Simulation summary

r2SCAN predicts that magnesium- and hafnium-codoped wurtzite GaN, with 16.7% and 16.7% of cation sites occupied, respectively ((0001) film, biaxial strain ε = -2%, one quasi-random cation arrangement in a Ga32Mg8Hf8N48 cell) (remark: not checked against measurements) has an a of 3.219 Å and a c-axis lattice parameter of 5.310 Å.